Simulation summary

## B2NbNi (space group Pnma)
r²SCAN results
formation energy per atom: -0.7 eV per atom

## N2O6SbSr4Ta (space group Amm2)
SCAN results
remark: doubtful: it includes the strain energy of another functional's geometry
formation energy per atom: -2.5 eV per atom

## C3NSi2Ti8 (space group Cm)
vdW-DF3-opt2 results
remark: doubtful: it includes the strain energy of another functional's geometry
formation energy per atom: -1.0 eV per atom

## CoNb4Ta4 (space group I4/mmm)
GGA-PBEsol results
formation energy per atom: 0.0 eV per atom

## Al3GeNbO14SiSr3 (space group P3)
DFT-LDA results
formation energy per atom: -3.2 eV per atom

## CsAuO (space group I4/mmm)
DFT-LDA results
remark: doubtful: it includes the strain energy of another functional's geometry
formation energy per atom: -1.0 eV per atom

## Al3GaNi2Y2 (space group Cm)
HSE results
formation energy per atom: -0.7 eV per atom

## HfSTe (space group P3m1), 2D sheet, 1 layer
optB86b-vdW results
remark: doubtful: it includes the strain energy of another functional's geometry
formation energy per atom: -1.2 eV per atom

## Cl5FLuY (space group I4mm)
PET-MAD-S 1.6 (machine-learned potential) results
formation energy per atom: -2.8 eV per atom

## As2AuTi6 (space group P-62m)
GGA-PBEsol results
formation energy per atom: -0.7 eV per atom

## InPd4Bi2Sb (space group Imm2)
N12 results
formation energy per atom: -0.4 eV per atom

## ordered WS1.4Se0.6 (space group Cm)
r2SCAN+D3(BJ) results
formation energy per atom: -0.9 eV per atom

## PS2Zr2 (space group R-3m)
DFT-LDA results
formation energy per atom: -1.7 eV per atom

## LiNi4Sc8Zn3 (space group I4/mmm)
r²SCAN results
formation energy per atom: -0.4 eV per atom

## CrPt7 (space group Fm-3m)
r²SCAN results
formation energy per atom: -0.2 eV per atom

## CdPb2STe2 (space group P-3m1)
PET-MAD-S 1.6 (machine-learned potential) results
formation energy per atom: -0.5 eV per atom

## Ag3AlGa2Se6 (space group I-4)
PET-OMat-S (machine-learned potential) results
formation energy per atom: -0.5 eV per atom

## Hf2MoO6 (space group C2/m)
r²SCAN results
formation energy per atom: -3.1 eV per atom

## Ag2CsRbS6 (space group C2)
r²SCAN results
formation energy per atom: -0.5 eV per atom

## LaFe2C2 (space group Fddd)
PET-OMat-S (machine-learned potential) results
formation energy per atom: -0.2 eV per atom

## Ag2BGaO4 (space group I-4)
r²SCAN results
formation energy per atom: -1.5 eV per atom

## BaCaSn2Zn2 (space group P-3m1)
PET-MAD-S 1.6 (machine-learned potential) results
remark: doubtful: it relaxed to a cell whose proportions differ from the given one's by over 8%
formation energy per atom: -0.6 eV per atom

## GeLaMg2Sn (space group I4mm)
GGA-PBEsol results
formation energy per atom: -0.5 eV per atom

## Zr4Fe2As3 (space group Amm2)
HSE results
remark: doubtful
formation energy per atom: -0.9 eV per atom